r2SCAN gives hexagonal Ca2Zn6Ge3 in #189 a mean Bader basin volume (Ca) of 14.2 Å³, a mean Bader basin volume (Zn) of 16.9 Å³ and a mean Bader basin volume (Ge) of 25.1 Å³.
r2SCAN gives Zr5Ru4Cu in P4/mmm a mean Bader basin volume (Zr) of 13.5 Å³, a mean Bader basin volume (Ru) of 21.8 Å³ and a mean Bader basin volume (Cu) of 18.6 Å³.
r2SCAN predicts that orthorhombic V12GaGe3 in #47 has a mean Bader basin volume (V) of 11.8 Å³, a mean Bader basin volume (Ga) of 16.9 Å³ and a mean Bader basin volume (Ge) of 18.2 Å³.
r2SCAN+rVV10 gives rhombohedral Bi8Te9 in #166 a mean Bader basin volume (Bi) of 29.6 Å³ and a mean Bader basin volume (Te) of 39.7 Å³.
r2SCAN gives tetragonal VIr4Ga3 in #139 a mean Bader basin volume (V) of 8.7 Å³, a mean Bader basin volume (Ir) of 18.0 Å³ and a mean Bader basin volume (Ga) of 10.2 Å³.
r2SCAN predicts that tetragonal PtCu6Ag in #123 has a mean Bader basin volume (Pt) of 17.8 Å³, a mean Bader basin volume (Cu) of 11.4 Å³ and a mean Bader basin volume (Ag) of 15.5 Å³.
r2SCAN predicts that orthorhombic Y6Ni2Cu in #71 has a mean Bader basin volume (Y) of 21.7 Å³, a mean Bader basin volume (Ni) of 26.5 Å³ and a mean Bader basin volume (Cu) of 35.1 Å³.
r2SCAN gives hexagonal MoNi5 in #189 a mean Bader basin volume (Mo) of 12.8 Å³ and a mean Bader basin volume (Ni) of 10.9 Å³.
r2SCAN+rVV10 gives triclinic C6H12O12·2H2O in #2 a mean Bader basin volume (C) of 4.1 Å³, a mean Bader basin volume (H) of 1.7 Å³ and a mean Bader basin volume (O) of 14.7 Å³.
r2SCAN+rVV10 gives monoclinic ordered CdSnSb1.5P0.5 in #5 a mean Bader basin volume (Cd) of 25.1 Å³, a mean Bader basin volume (Sn) of 28.5 Å³, a mean Bader basin volume (Sb) of 39.2 Å³ and a mean Bader basin volume (P) of 29.7 Å³.
r2SCAN+rVV10 predicts that rhombohedral Na4La3CeSe8 in #166 has a mean Bader basin volume (Na) of 9.9 Å³, a mean Bader basin volume (La) of 21.9 Å³, a mean Bader basin volume (Ce) of 21.3 Å³ and a mean Bader basin volume (Se) of 39.9 Å³.
r2SCAN+U predicts that tetragonal ordered K2.75Li0.25MnO4 in #121 has a mean Bader basin volume (K) of 19.6 Å³, a mean Bader basin volume (Li) of 2.9 Å³, a mean Bader basin volume (Mn) of 7.8 Å³ and a mean Bader basin volume (O) of 17.7 Å³.
r2SCAN+U gives trigonal EuCoTeO6 in #163 a mean Bader basin volume (Eu) of 15.7 Å³, a mean Bader basin volume (Co) of 7.1 Å³, a mean Bader basin volume (Te) of 8.5 Å³ and a mean Bader basin volume (O) of 13.2 Å³.
r2SCAN+rVV10 gives monoclinic Sr2CaAl2As4 in #12 a mean Bader basin volume (Sr) of 20.5 Å³, a mean Bader basin volume (Ca) of 13.6 Å³, a mean Bader basin volume (Al) of 7.8 Å³ and a mean Bader basin volume (As) of 38.6 Å³.
r2SCAN gives monoclinic Y3In2Ga2 in #12 a mean Bader basin volume (Y) of 18.4 Å³, a mean Bader basin volume (In) of 34.9 Å³ and a mean Bader basin volume (Ga) of 24.9 Å³.
r2SCAN gives orthorhombic Sc2PtAs in #38 a mean Bader basin volume (Sc) of 10.9 Å³, a mean Bader basin volume (Pt) of 28.3 Å³ and a mean Bader basin volume (As) of 25.7 Å³.
r2SCAN+rVV10 gives monoclinic LiOH·H2O in #12 a mean Bader basin volume (Li) of 3.0 Å³, a mean Bader basin volume (O) of 17.7 Å³ and a mean Bader basin volume (H) of 1.8 Å³.
r2SCAN predicts that monoclinic LuTa3O9 in #11 has a mean Bader basin volume (Lu) of 11.8 Å³, a mean Bader basin volume (Ta) of 9.1 Å³ and a mean Bader basin volume (O) of 13.2 Å³.
r2SCAN+rVV10 gives tetragonal NaInSnSe4 in #82 a mean Bader basin volume (Na) of 10.6 Å³, a mean Bader basin volume (In) of 20.4 Å³, a mean Bader basin volume (Sn) of 21.6 Å³ and a mean Bader basin volume (Se) of 40.5 Å³.
r2SCAN+rVV10 gives monoclinic CsKTe5 in #8 a mean Bader basin volume (Cs) of 37.3 Å³, a mean Bader basin volume (K) of 24.3 Å³ and a mean Bader basin volume (Te) of 42.9 Å³.
r2SCAN+rVV10 gives tetragonal Ba2Ca2P2S in #139 a mean Bader basin volume (Ba) of 31.8 Å³, a mean Bader basin volume (Ca) of 14.2 Å³, a mean Bader basin volume (P) of 48.5 Å³ and a mean Bader basin volume (S) of 27.1 Å³.
r2SCAN predicts that tetragonal Ta2MoPt in #123 has a mean Bader basin volume (Ta) of 14.2 Å³, a mean Bader basin volume (Mo) of 17.0 Å³ and a mean Bader basin volume (Pt) of 21.0 Å³.
r2SCAN gives triclinic Hf3TaMn8 in #1 a mean Bader basin volume (Hf) of 15.2 Å³, a mean Bader basin volume (Ta) of 18.6 Å³ and a mean Bader basin volume (Mn) of 15.1 Å³.
r2SCAN+U gives monoclinic NiAu2InO6 in #15 a mean Bader basin volume (Ni) of 8.2 Å³, a mean Bader basin volume (Au) of 16.1 Å³, a mean Bader basin volume (In) of 12.1 Å³ and a mean Bader basin volume (O) of 11.0 Å³.